With DFT-r2SCAN, we obtain for a Heusler Ru2NbAl(331) slab a surface energy γ of 3.10 J/m².

Calculations on the (112) surface of ZrSe2 [I41/amd] with DFT-r2SCAN yield a surface energy γ of 0.36 J/m².

With DFT-HSE06, we obtain for Lu2GeO5 [No. 15] a calculated Eg (direct) of 5.55 eV and a calculated band gap including spin-orbit coupling of 5.53 eV.

Calculations on Ba4SrO(O2)4 [No. 139] with DFT-r2SCAN yield a calculated Eg (direct) of 2.34 eV.

With DFT-r2SCAN, we obtain for Be12GeSi8B3C9N3 [No. 185] a volume per atom of 8.9 Å^3/atom.

With DFT-r2SCAN, we obtain for Sr3LaTa3O11(O2) [No. 1] a theoretical density of 7.41 g/cm³, a decomposition energy (negative if stable) of 79 meV per atom and a cohesive energy of 6.65 eV per atom.

Calculations on BaRu(SO4)2 [C2/m] with HSEsol yield a volume per atom of 13.6 Å^3/atom.

With DFT-r2SCAN, we obtain for a La6Rh5(0001) slab [No. 162] a surface energy γ of 0.89 J/m².

With DFT-PBEsol, we obtain for MgTi2B6 [C2/m] a magnetization M of 0.00 Bohr magnetons per atom.

Calculations on the (103) surface of K2Sc6Se6S3 [P2/m] with DFT-r2SCAN yield a surface energy γ of 0.49 J/m².

Calculations on Mo3NH3 [No. 166] (non-spin-polarized) with DFT-r2SCAN yield a volume per atom of 8.8 Å^3/atom.

With r2SCAN+rVV10, we obtain for the (010) surface of Nb3I6F [Cmce] a surface energy γ of 0.11 J/m².